We ran PBE+D3 on GeSiS2Se2 (space group P1, triclinic) (P1 order with 58% unlike pairs) (remark: doubtful) and found that its directionally averaged hole effective mass (harmonic mean) is 0.700 m₀. We ran DFT-r2SCAN on CSi2O6 (space group C222, orthorhombic) (remark: doubtful) and found that its directionally averaged hole effective mass (harmonic mean) is 2.485 m₀. We ran DFT-PBEsol on Mg2TiSnO6 (magnesium titanium tin oxide) (space group R3, rhombohedral) (-1.2% biaxial strain in the (10-10) plane) and found that its directionally averaged hole effective mass (harmonic mean) is 1.764 m₀, its strain energy per atom is 2.942 meV/atom and its half-trace of the in-plane stress tensor (compression negative) is -3.375 GPa. When W4Se7S (space group Cm) (-1% biaxial strain in the (001) plane) is calculated with PBE+D3(BJ), the directionally averaged hole effective mass (harmonic mean) is 0.790 m₀, the strain energy per atom is 1.932 meV/atom and the half-trace of the in-plane stress tensor (compression negative) is -1.537 GPa. We ran DFT-PBEsol on YBi2O4Cl (space group P4/mmm, tetragonal) (+2.25% uniaxial strain along [001]) (remark: doubtful) and found that its directionally averaged hole effective mass (harmonic mean) is 0.878 m₀. We ran DFT-r2SCAN on LaLuAl2O6 (lanthanum lutetium aluminum oxide) (space group I-42m, tetragonal) and found that its directionally averaged hole effective mass (harmonic mean) is 1.068 m₀. We ran DFT-r2SCAN on ZrGeO4 (space group Pmn2_1, orthorhombic) and found that its directionally averaged hole effective mass (harmonic mean) is 1.802 m₀. We ran rVV10 on WMo3O12 (tungsten molybdenum oxide) (space group Pm, monoclinic) (+1.5% uniaxial strain along [100], other dimensions held) and found that its directionally averaged hole effective mass (harmonic mean) is 1.840 m₀, its strain energy per atom is 1.466 meV/atom and its stress along the uniaxial loading direction (positive for tension) is 2.334 GPa.